MnFePdNi5 (P4/mmm)
functional: DFT-PBEsol
calculated band-gap energy: 0.00 eV

ilmenite-type LiNbO3 (R-3), (11-20) surface, 7.8 Å film
functional: DFT-PBE
VBM depth below vacuum: 6.97 eV